Crystal	Space group	System	Functional	Result
ZnCu2Sc3	P-3m1, no. 164	neutral vacancy on the Cu sublattice (site 3 of 3), 36-atom cell	DFT-r2SCAN	mean outward NN displacement Δr around the defect 0.015 angstrom; greatest distance moved by any host atom 0.079 angstrom
Sn3In3Ni5Rh	Pmm2, no. 25	Ga dopant on a Sn site (next to 3 In, 4 Ni and 2 Rh), 1 in 6	PET-OMAD-S (machine-learned potential)	substitution energy -0.1 eV
Ni2Pt6Nb	-	(100)-oriented film, about 11 Å thick (on the ordered crystal's own axes), with Au for the outermost Pt	MS-B86bl	average DOS within approximately ±0.2 eV of the Fermi level 0.828 states/eV per atom
Mn6Co5Ni	Immm	(001) surface, 6.0 Å film	HISS	net spin moment 2.8 Bohr magnetons per atom
InAgCa2	Fm-3m, no. 225	neutral In antisite on the Ag site, 32-atom cell, from the pure elements	PET-MAD-S 1.6 (machine-learned potential)	E_form -0.6 eV
BaO8Cl2	Fddd, no. 70	neutral vacancy on the Ba sublattice, 44-atom cell	DFT-r2SCAN	mean outward NN displacement Δr around the defect 0.051 angstrom; greatest distance moved by any host atom 0.108 angstrom
Ga4HgSb4Se	R3m, no. 160	-	DFT-HSE06	computed widest band gap in the vicinity of the Fermi level 0.522 eV; computed E_LUMO − E_HOMO 0.522 eV
PtIr3Ge4	Pm, no. 6	Sb dopant on a Ge site (next to 4 Ir and 2 Pt), 1 in 16	SevenNet-0 (machine-learned potential)	substitution energy 0.3 eV